Calculated properties

C9H8INO2S in P-1 was studied in rVV10, where its lowest zone-center optical phonon frequency (negative if imaginary) equals 37.96 1/cm.

Within SevenNet-l3i5 (machine-learned potential), In$_4$Sr$_3$O$_9$ in No. 155 is found to have a lowest zone-center optical phonon frequency (negative if imaginary) of -53.89 1/cm.

Within DFT-PBEsol, ZnS (zinc sulfide) in No. 156 (6 GPa) is found to have a lowest zone-center optical phonon frequency (negative if imaginary) of 12.49 1/cm.

Pb3Hg2SSe4 in R3m was studied in PET-OMat-S (machine-learned potential), where its lowest zone-center optical phonon frequency (negative if imaginary) equals -44.70 1/cm.

Pt$_3$Zr$_2$Mg$_2$ in No. 166 was studied in PET-OMat-S (machine-learned potential), where its lowest zone-center optical phonon frequency (negative if imaginary) equals 65.46 1/cm.

Fe3Se in Cmcm was studied in DFT-PBEsol, where its lowest zone-center optical phonon frequency (negative if imaginary) equals 81.98 1/cm.

Within PET-OMat-S (machine-learned potential), V$_4$O$_5$ in No. 87 is found to have a lowest zone-center optical phonon frequency (negative if imaginary) of -184.8 1/cm.

Within DFT (LDA), hcp copper is found to have a lowest zone-center optical phonon frequency (negative if imaginary) of 117.9 1/cm.

Within SevenNet-0 (machine-learned potential), Pt4Co4Ge in I4/mmm is found to have a lowest zone-center optical phonon frequency (negative if imaginary) of 55.41 1/cm.

Within DFT-r2SCAN, WTaN$_2$ in No. 187 (biaxially strained by -1.2% in the (0001) plane) is found to have a lowest zone-center optical phonon frequency (negative if imaginary) of 131.6 1/cm.

Within DFT-HSE06, Ni$_4$HfMg in No. 216 is found to have a lowest zone-center optical phonon frequency (negative if imaginary) of 95.09 1/cm.

Within MACE-MPA-0 (machine-learned potential), SnCuNiPd in No. 47 is found to have a lowest zone-center optical phonon frequency (negative if imaginary) of 99.48 1/cm.

Within DFT-PBEsol, MoZnO$_3$ in No. 148 is found to have a lowest zone-center optical phonon frequency (negative if imaginary) of -291.4 1/cm.

Sc3AlO in Pm-3m was studied in DFT-PBEsol, where its lowest zone-center optical phonon frequency (negative if imaginary) equals 230.5 1/cm.

Within PET-MAD-S 1.6 (machine-learned potential), Al$_3$AgHg$_4$ in No. 123 is found to have a lowest zone-center optical phonon frequency (negative if imaginary) of -48.81 1/cm.

Cu$_2$NiTi in No. 11 was studied in DFT-PBEsol, where its lowest zone-center optical phonon frequency (negative if imaginary) equals 108.0 1/cm.

Within PET-OMat-S (machine-learned potential), SrBaPBr in No. 160 is found to have a lowest zone-center optical phonon frequency (negative if imaginary) of 56.93 1/cm.

C$_3$H$_5$NTe$_2$ in No. 2 was studied in rVV10, where its lowest zone-center optical phonon frequency (negative if imaginary) equals 32.19 1/cm.

AlHgCuTe$_3$ in No. 8 was studied in MACE-MPA-0 (machine-learned potential), where its lowest zone-center optical phonon frequency (negative if imaginary) equals 33.17 1/cm.

Within DFT-PBEsol, δ-TiH2 in Fm-3m is found to have a lowest zone-center optical phonon frequency (negative if imaginary) of 1162 1/cm.

S (sulfur) in No. 139 (2 GPa) was studied in HSE06+D3(BJ), where its lowest zone-center optical phonon frequency (negative if imaginary) equals 207.4 1/cm.

Within PET-OMAD-S (machine-learned potential), CuAg$_7$ in No. 12 is found to have a lowest zone-center optical phonon frequency (negative if imaginary) of 57.86 1/cm.

Within MEAM (force field), FeCo4Ni2 in R3m (remark: doubtful: the cell isn't fully relaxed) is found to have a lowest zone-center optical phonon frequency (negative if imaginary) of 67.03 1/cm.

Pd$_4$AuLu in No. 216 was studied in DFT-r2SCAN, where its lowest zone-center optical phonon frequency (negative if imaginary) equals 44.57 1/cm.

Ni$_2$Co$_2$Ru in No. 12 was studied in PET-OMat-S (machine-learned potential), where its lowest zone-center optical phonon frequency (negative if imaginary) equals 139.0 1/cm.

Within DFT-PBEsol, HgSn2Se3 in I4/mmm is found to have a lowest zone-center optical phonon frequency (negative if imaginary) of 27.75 1/cm, a spectral reflectance at 589 nm of 59.12 %, a n(589 nm) of 3.670, a k at 589 nm of 3.755, a n(193 nm) of 1.151 and a k at 193 nm of 1.642.

Within PET-MAD-S 1.6 (machine-learned potential), Zn$_4$HgS$_3$Se$_2$ in No. 119 is found to have a lowest zone-center optical phonon frequency (negative if imaginary) of 15.84 1/cm.

C11H7AuIN in P-1 (at 4 GPa) was studied in rVV10 (remark: doubtful: the cell isn't fully relaxed), where its lowest zone-center optical phonon frequency (negative if imaginary) equals 29.58 1/cm.

Sn$_2$CrHf$_6$ in No. 189 was studied in MACE-MPA-0 (machine-learned potential), where its lowest zone-center optical phonon frequency (negative if imaginary) equals 61.85 1/cm.

Within PET-MAD-S 1.6 (machine-learned potential), TlAu$_6$La$_2$ in No. 164 is found to have a lowest zone-center optical phonon frequency (negative if imaginary) of 27.14 1/cm.

Within HSE06+D3(BJ), C$_{30}$H$_{32}$N$_2$O$_2$ in No. 2 (4 GPa) (remark: doubtful: the cell isn't fully relaxed) is found to have a lowest zone-center optical phonon frequency (negative if imaginary) of 66.56 1/cm.

Pt$_2$Co$_3$Fe$_3$ in No. 25 was studied in MACE-MPA-0 (machine-learned potential), where its lowest zone-center optical phonon frequency (negative if imaginary) equals 54.87 1/cm.